Calculated properties

| crystal | case | theory | remark | Si-29 contact hyperfine constant [MHz] | anisotropic ²⁹Si hyperfine constant b (A∥ = a + 2b) [MHz] |
|---|---|---|---|---|---|
| 4H-SiC | Cl–F defect pair ($\mathrm{Cl_{C}}$–$\mathrm{F_{i}}$), 4H polytype, charge +1, spin 1/2, on the hexagonal site of C, about C1 symmetry, nucleus: Si with 3 C at 1.83 to 1.84 Å, 1 Cl at 2.55 Å and 1 Si at 2.63 Å, with the most spin | PBEsol on HSE06 geometries | the isotropic part lacks core polarization | -73.0 | -35.9 |